DFT results

Crystal, Case, Theory, Remark, "Ea,app (from the gas-phase reactant) [eV]"
reaction IrCp(CO)2* → IrCp(CO)* + CO* on Ir(111) precovered with 1.2 (Cp) per nm², slab area 1.61 × 10⁻¹⁴ cm² per cell, RPBE//rev-vdW-DF2, -, -0.64
"loss of one H atom from adsorbed N2H4 to the Mo(110) surface, leaving NH2NH* and H*, at a C6H6 precoverage of 1.7 per nm²", slab area 1.75 × 10⁻¹⁴ cm² per cell, optB88-vdW//rev-vdW-DF2, the same calculation in rev-vdW-DF2 missed its lab check on clean surfaces' barriers; any barrier to entering the layer is left out, -0.83
Ru(acac)2(CO)2* → Ru(acac)2(CO)* + CO* step on ruthenium (10-15) bearing 8.9 adsorbed H atoms per nm², "1.69 nm² cell, acac: acetylacetonate", optB88-vdW//rev-vdW-DF2, the same calculation in rev-vdW-DF2 missed its lab check on clean surfaces' barriers; any barrier to entering the layer is left out, -2.41
N2H4* → 2 NH2* on Rh(111) with 1.9 EtCp/nm² preadsorbed, slab area 1.57 × 10⁻¹⁴ cm² per cell, r²SCAN+rVV10//rev-vdW-DF2, the same calculation in rev-vdW-DF2 missed its lab check on clean surfaces' barriers; any barrier to entering the layer is left out; the slab's lower magnetic state isn't used, -0.77
reaction Cu(hfac)(vtms)* → Cu(vtms)* + hfac* on Al-terminated θ-CuAl2(001) precovered with 13.7 H per nm², "1.83 nm² cell, hfac: hexafluoroacetylacetonate, vtms: vinyltrimethylsilane, SiC5H12", rev-vdW-DF2, "this method missed its lab check on clean surfaces' barriers; the surface itself rearranges; the layer rearranges into a higher form than its reference, and a lower one may exist; may include a further rebuilding of the surface", -2.64